Calculated properties

Q: What does DFT-r2SCAN give for Cu2RuZn8 (C2/m)?
A: The magnetic moment is 0.04 μB per atom.